Formula & System & Functional & Remark & Result \\
\hline
Cl-covered Si(001)-2×1, strained by +3.0% in its plane & reaction H(g) + Cl* → HCl(g) (abstraction by a radical) at a surface Si atom, 2.51 nm² cell & RPBE//r2SCAN+rVV10 & r2SCAN+rVV10 missed its lab check on barriers & activation barrier (from the adsorbed state) 0.17 eV; transition-state energy (relative to the separated reactants) 0.25 eV; reverse barrier (from the adsorbed products) 0.90 eV; overall barrier (largest rise from any state to a later one, desorption included) 0.25 eV \\
α-cristobalite SiO$_{2}$(101) at a single-silanol coverage of 4.9 groups/nm² & etch step (*O)2(*S)SiF + H2O(g) → (*O)2SiF(OH) + *SH (H2O breaking the Si-S back bond; S in place of one of the site's O neighbours), simulation box with 1.63 nm² in-plane area & HSE06-D3(BJ)//r2SCAN+rVV10 with a CCSD(T) cluster correction & r2SCAN+rVV10 missed its lab check on barriers & activation barrier (from the adsorbed state) 1.92 eV; transition-state energy (relative to the separated reactants) 1.34 eV; reverse barrier 0.99 eV \\
amorphous Si3N4 with 4.3 NH2 and 4.3 NH per nm² & reaction N-H* + HfCp(OMe)3 → N-Hf(C5H5)(OMe)2* + MeOH (HfCp(OMe)3 = (cyclopentadienyl)trimethoxohafnium), 1.16 nm² cell & ωB97M-V//r2SCAN+rVV10 & r2SCAN+rVV10 missed its lab check on barriers; its edge-sharing tetrahedra may be unusually reactive; one patch of a glass that a learned potential made; the slab has a lower form & activation barrier (from the adsorbed state) 0.85 eV; transition-state energy (relative to the separated reactants) -0.61 eV \\
bare germanium (001) wafer surface, 2×1 reconstructed & reaction SiH3CH3(g) → SiH2CH3* + H* (dissociative adsorption) at the two atoms of one dimer (bare Ge and bare Ge), slab model with a 2.56 nm² lateral cell & RPBE//r2SCAN+rVV10 & r2SCAN+rVV10 missed its lab check on barriers & activation barrier (from the adsorbed state) 0.50 eV; transition-state energy (relative to the separated reactants) 0.77 eV; reverse barrier 1.56 eV; overall barrier (largest rise from any state to a later one) 0.77 eV \\
amorphous Al$_{2}$O$_{3}$ surface bearing 7.2 OH groups per nm² & reaction [C4H12NSi]* + Mo(C6H6)2 → [C4H12NSi]Mo(C6H6)* + C6H6 at a full inhibitor layer of bis(dimethylamino)dimethylsilane (bound by SiMe2(NMe2)2 + H* → SiC4H12N* + C2H7N; 1.8 per nm²), 1.11 nm² of surface per supercell & HSE06-D3(BJ)//r2SCAN+rVV10 & not checked against measurements; from a constrained structure, not a true saddle; one patch of a glass that a learned potential made; the slab has a lower form; the true top may be higher & activation barrier (from the adsorbed state) 2.63 eV \\
clean Ru(0001) & reaction benzotriazole → C6H4N3* + H* (by C-H scission), 1.01 nm² of surface per supercell & r2SCAN+rVV10 & this method missed its lab check on barriers & activation barrier (from the adsorbed state) 0.91 eV; transition-state energy (relative to the separated reactants) -2.23 eV \\
clean Mo(110) & reaction RuCpEt(CO)2 → Ru(C5H5)Et(CO)* + CO* (RuCpEt(CO)2 = dicarbonyl(cyclopentadienyl)(ethyl)ruthenium), 1.12 nm² of surface per supercell & optB88-vdW//r2SCAN+rVV10 & r2SCAN+rVV10 missed its lab check on barriers & activation barrier (from the adsorbed state) 0.13 eV; transition-state energy (relative to the separated reactants) -3.56 eV \\
TiN(111) with a full monolayer of O at the next-layer N lattice sites and 1/3 ML H bonded to O & reaction O-H* + HfCl4 → O-HfCl3* + HCl, 0.93 nm² of surface per supercell & r2SCAN+rVV10 & this method missed its lab check on barriers; a higher saddle may lie on the way; includes a surface proton's move; other bonds change too & activation barrier (from the adsorbed state) 0.27 eV \\
non-crystalline SrTiO$_{3}$ & reaction Ti-O + H2O → Ti-OH + H-O of one molecule with one Ti-O bond, at a representative 1.78 Å Ti–O bond, attacked Ti coordinated by 4 O, leaving O by 1 Ti and 3 Sr at 99°, 108° and 133° to the bond & r2SCAN+rVV10 & barely checked against measurements; a learned potential made the glass; other bonds change too; probably about 0.2 eV too low, to judge by coupled cluster on molecules; the search is unsure in glasses with a metal; includes the molecule's move from another atom, where it may react more easily; the attacked bond doesn't fully break & activation barrier (from the molecule's lowest state beside the bond) 1.22 eV \\
otherwise H-passivated 4H-SiC(000$\bar{1}$) surface with bilayer-high steps & reaction N2(g) → N2* (addition to dangling bonds; one N atom bonds to each site) at two neighbouring atoms of a step's edge (bare Si and bare Si), slab model with a 2.62 nm² lateral cell & rev-vdW-DF2//r2SCAN+rVV10 & r2SCAN+rVV10 missed its lab check on barriers; a spin crossing wasn't calculated; its electronic state is in doubt & activation barrier (from the adsorbed state) 0.13 eV; reverse barrier 0.66 eV; overall barrier (largest rise from any state to a later one) 0.13 eV \\
amorphous HfO$_{2}$ surface bearing 6.7 OH groups per nm² & reaction Mo(CO)6 → Mo(CO)5* + CO, 1.19 nm² of surface per supercell & rev-vdW-DF2//r2SCAN+rVV10 & r2SCAN+rVV10 missed its lab check on barriers; one patch of a glass that a learned potential made & activation barrier (from the adsorbed state) 1.13 eV; transition-state energy (relative to the separated reactants) 0.56 eV \\
hydroxylated rutile SnO2(110), with 4.7 terminal OH and 4.7 bridging OH per nm² & reaction O-H* + (O)2Sn(NMe2)2* → (O)3Sn(NMe2)* + HNMe2 (later ligand exchange; following O-H* + Sn(NMe2)4 → O-Sn(NMe2)3* + HNMe2 and then O-H* + O-Sn(NMe2)3* → (O)2Sn(NMe2)2* + HNMe2; the grafted Sn is bonded to two O of the surface), 1.29 nm² cell & rev-vdW-DF2//r2SCAN+rVV10 & r2SCAN+rVV10 missed its lab check on barriers; no saddle was found; sensitive to the slab's thickness; the proton has already passed before the step; the starting fragment isn't quite the equation's & activation barrier 1.86 eV \\
H-terminated Si$_{0.5}$Ge$_{0.5}$(100)-(2×1) surface with one H per dimer atom & etch step (*Ge)2(*SiH)GeH + HF(g) → (*Ge)2(*SiH)GeF + H2(g) (HF replacing H), periodic surface cell, 1.22 nm² in area & RPBE//r2SCAN+rVV10 & r2SCAN+rVV10 missed its lab check on barriers; a lower path may exist; one random arrangement of the alloy & activation barrier (from the adsorbed state) 1.41 eV; transition-state energy (relative to the separated reactants) 1.45 eV; reverse barrier (from the adsorbed products) 1.72 eV; overall barrier (largest rise from any state to a later one, desorption included) 1.45 eV \\
bare TiSi$_{2}$(001) in the C54 phase & reaction Ru(chd)(CO)3 → Ru(CO)3* + chd* (with further changes of bonds; Ru(chd)(CO)3 = tricarbonyl(1,3-cyclohexadiene)ruthenium), 1.57 nm² of surface per supercell & optB88-vdW//r2SCAN+rVV10 & r2SCAN+rVV10 missed its lab check on barriers; a lower path may exist; includes a rearrangement of the surface; other bonds change too; the adsorbed molecule has a nearly broken bond; the slab has a lower form & activation barrier (from the adsorbed state) 0.64 eV \\
adsorbate-free anatase TiO$_{2}$(001) & etch step CH3Cl(g) → CH3 (on 1 O) + Cl (on 1 Ti) (CH3Cl breaking its C-Cl bond), periodic surface cell, 1.28 nm² in area & ωB97M-V//r2SCAN+rVV10 & not checked against measurements & activation barrier (from the adsorbed state) 0.99 eV; transition-state energy (relative to the separated reactants) 0.40 eV; reverse barrier 1.85 eV \\
amorphous MoO$_{3}$ slab with a surface OH density of 4.1 per nm², modeling the native oxide on molybdenum & reaction O-H* + RuO4 → O-RuO3(OH)*, 1.46 nm² of surface per supercell & r2SCAN+rVV10 & this method missed its lab check on barriers; from a constrained structure, not a true saddle; one patch of a glass that a learned potential made & activation barrier (from the adsorbed state) 0.88 eV; transition-state energy (relative to the separated reactants) 0.30 eV \\
otherwise clean GaAs(110) surface & reaction AsH3(g) + CH3* → AsH2* + CH4(g) (exchange with a surface group; the molecule's H atom bonds to the surface group's C atom, and the rest of the molecule stays on the surface) at a surface Ga atom, co-adsorbed H on an adjacent As, slab supercell with 1.35 nm² surface area per side & r2SCAN+rVV10 & not checked against measurements; the barrier may be largely the molecule's release from another site & activation barrier (from the adsorbed state) 1.76 eV; transition-state energy (relative to the separated reactants) 1.03 eV; reverse barrier (from the adsorbed products) 1.83 eV \\
hydroxylated cubic bixbyite In$_{2}$O$_{3}$(111) with 3.4 bridging OH groups per nm² & reaction OH* + MeSO3H → O3SMe* + H2O (surface group's replacement), slab model with a 1.78 nm² lateral cell & ωB97M-V//r2SCAN+rVV10 & not checked against measurements; a barrierless path may exist; a higher saddle may lie on the way; a lower path may exist; the product isn't quite the equation's; the saddle covers only a later part of the step & activation barrier (from the start of the path) 0.12 eV; transition-state energy (relative to the separated reactants) -2.27 eV; reverse barrier (from the adsorbed products) 0.36 eV; overall barrier (largest rise from any state to a later one, desorption included) 1.00 eV \\